Formula  System  Functional  Remark  Total energy relative to the ferroelectric orthorhombic phase (Pca21) [meV per formula unit]
antipolar orthorhombic (Pbca) Hf0.5Zr0.5O2 with Si on 6.25% of cation sites and uncompensated O vacancies on 3.12% of O sites  fully relaxed Hf15Zr15Si2O62 supercell, one special quasi-random structure  DFT (LDA)  not checked against measurements; the polar phase is strongly distorted  19.1